Ni₂Ga₂Ge (P3̄m1) | PBEsol | bulk modulus 139 GPa
Mn₃WO₆ (R3) | r²SCAN+U | bulk modulus 144 GPa
ScCuGa₅ (P4/mmm) | r²SCAN | bulk modulus 86 GPa
Ho5Os2Te2 (Cmcm) | r²SCAN | bulk modulus 34 GPa
TaVO₄ (I4₁md) | r²SCAN+rVV10 | bulk modulus 237 GPa
Y₂Zr₅Ir₃ (Cmc2₁) | r²SCAN | bulk modulus 110 GPa
NaLaCuTe₄ (P4/nmm) | r²SCAN+rVV10 | bulk modulus 40 GPa
CuZn₃InS₅ (Cm) | r²SCAN | bulk modulus 75 GPa
CoGa₂Al (Cmcm) | r²SCAN | bulk modulus 119 GPa
In₂₆GaP₂₇ (F4̄3m) | r²SCAN+rVV10 | bulk modulus 71 GPa
LaRh₂B₂N (I4/mmm) | r²SCAN | bulk modulus 210 GPa
HoAuIn (P6̄2m) | r²SCAN | bulk modulus 96 GPa
YRh₃In₂ (P3̄m1) | r²SCAN | bulk modulus 150 GPa
Sr5Ta4O15 (P-3c1) | r²SCAN | bulk modulus 136 GPa
ordered CdTe₀.₂S₀.₈ (I4̄) | r²SCAN+rVV10 | bulk modulus 58 GPa
InS (Pnnm) | r²SCAN | bulk modulus 27 GPa
Hf₃AlGe₅ (Amm2) | r²SCAN | bulk modulus 121 GPa
TiNb4C4 (I4/m) | PBEsol | bulk modulus 243 GPa
Ca₄Zr₃TaV₈O₃₂ (I4̄2m) | r²SCAN | bulk modulus 153 GPa
Hf2Ni (C2/m) | r²SCAN | bulk modulus 130 GPa
SrAcIn (P6₃/mmc) | r²SCAN | bulk modulus 33 GPa
LiZnCl₃ (Cmc2₁) | r²SCAN+rVV10 | bulk modulus 20 GPa
ScTaB₃ (Cmcm) | r²SCAN | bulk modulus 241 GPa
Nb₄FeSi (P4/mcc) | r²SCAN+rVV10 | bulk modulus 191 GPa